First-principles data

formula; symmetry; theory; volume per atom [Å3/atom]
Rb2CuVO4; P2_1/c; DFT-r2SCAN; 18.2